DFT results

Formula  System  Method  Remark  Final-state total energy relative to the neutral passivated site plus a hole at the Ge valence-band top [eV]
Ge dangling bond back-bonded to two Ge and one O near the Al₂O₃/Ge(001) interface  0.9 Å into the Ge from interface 1, the upper (001) face of Ge against Al2O3, total charge +1, reaction: Ge-H → bare Ge + H in a nearby bond  HSE06  one path at one site in one model; the bonds that change differ from those named; an end point may not be fully relaxed; not checked against measurements  0.69